DFT results

crystal	space group	case	method	remark	result
As₂Cu₆Se	P4/nmm	(001) surface, slab: large	RPBE	-	E_ad of H using RPBE 0.66 eV; RPBE adsorption energy of CO -0.26 eV; E_ads(H) − E_ads(CO) (RPBE) 0.92 eV
GeNi₂Si	P2₁/m	-	RPBE	−0.02 eV on another face	E_ad of H using RPBE -0.44 eV
Co₇GeSi₁₇	P2₁/m	(001) surface, slab: large	RPBE	-	E_ad of H using RPBE -0.24 eV; E_ad of S using RPBE -0.66 eV; RPBE adsorption energy of H relative to that of S 0.43 eV
MnN	P4/mmm	(110) surface	RPBE	-	E_ad of H using RPBE -0.65 eV; RPBE adsorption energy of OH 0.19 eV; E_ads(H) − E_ads(OH) (RPBE) -0.85 eV
GeRh₂Zn	Fm3̄m	(110) surface	RPBE	-	E_ad of H using RPBE -0.31 eV; E_ad of S using RPBE -1.03 eV; RPBE adsorption energy of H relative to that of S 0.71 eV
CoGe₂Th	Immm	(105) surface	RPBE	-	E_ad of H using RPBE -0.15 eV
N₂ScTi	P6₃/mmc	(101̄0) surface	RPBE	-	E_ad of H using RPBE -0.35 eV
Mg2Be17	R-3m	(10-11) surface	RPBE	-	E_ad of H using RPBE -0.57 eV
As₂MgNi₂	I4/mmm	(103) surface	RPBE	-	E_ad of H using RPBE 0.40 eV
As4S4	C2/c	(110) surface	RPBE	-	E_ad of H using RPBE 0.84 eV
NTaV	P4/nmm	(001) surface, slab: large	RPBE	-	E_ad of H using RPBE 0.14 eV
PdPtSi₂	P2₁/m	(111̄) surface	RPBE	-	E_ad of H using RPBE -0.18 eV; RPBE adsorption energy of CO -0.76 eV; E_ads(H) − E_ads(CO) (RPBE) 0.59 eV
C₄Hf₃Ta	Cmmm	(201) surface	RPBE	-	E_ad of H using RPBE -0.07 eV
As₂MnSn	I4̄2d	(101) surface	RPBE	-	E_ad of H using RPBE -0.11 eV; RPBE adsorption energy of OH -0.36 eV; E_ads(H) − E_ads(OH) (RPBE) 0.25 eV
Fe5Co3	Im-3m	(110) surface, slab: large	RPBE	-	E_ad of H using RPBE -0.49 eV; E_ad of N using RPBE -0.51 eV; RPBE adsorption energy of H relative to that of N 0.02 eV
MgPdAu6	Fm-3m	(111) surface, slab: large	RPBE	-	E_ad of H using RPBE 0.13 eV; RPBE adsorption energy of CO -0.83 eV; E_ads(H) − E_ads(CO) (RPBE) 0.96 eV
Fe3Co14Ni6B6	R-3m	(0001) surface	RPBE	-	E_ad of H using RPBE -0.55 eV; RPBE adsorption energy of OH -0.14 eV; E_ads(H) − E_ads(OH) (RPBE) -0.41 eV
Ni₇Zn₃	Cmmm	(010) surface, slab: large	RPBE	-	E_ad of H using RPBE -0.04 eV; E_ad of Cl using RPBE -0.67 eV; RPBE adsorption energy of H relative to that of Cl 0.63 eV
Ti4W8Au3	I4mm	(001) surface	RPBE	-	E_ad of H using RPBE 0.18 eV
Cu₂GeNi	Pmmn	(201) surface, slab: large	RPBE	-	E_ad of H using RPBE -0.32 eV; E_ad of S using RPBE -1.10 eV; RPBE adsorption energy of H relative to that of S 0.79 eV
IrAu7Zn8Sn8	P-42m	(001) surface	RPBE	relaxed again to a volume 8% larger than its try's	E_ad of H using RPBE 0.26 eV; E_ad of S using RPBE -0.64 eV; RPBE adsorption energy of H relative to that of S 0.91 eV
Nb2Au	P4/nmm	(001) surface, slab: large	RPBE	-	E_ad of H using RPBE 0.08 eV; E_ad of Cl using RPBE -0.65 eV; RPBE adsorption energy of H relative to that of Cl 0.72 eV
CoZn₃	I4/mmm	(114) surface, slab: large	RPBE	relaxed again to a volume 8% larger than its try's	E_ad of H using RPBE -0.25 eV; RPBE adsorption energy of CH₃ 1.07 eV; E_ads(H) − E_ads(CH₃) (RPBE) -1.31 eV
Ge₇Ni₈Si	Pm	slab: large	RPBE	-	E_ad of H using RPBE -0.08 eV; E_ad of S using RPBE -0.77 eV; RPBE adsorption energy of H relative to that of S 0.69 eV